Calculations on PtCu8Ba7Si16O48 in P1, no. 1 with HSE06 yield a formation energy of -2.50 eV atom⁻¹.
With r²SCAN, we obtain for Sc2N in R-3m a mean atomic volume of 16.0 Å3/atom.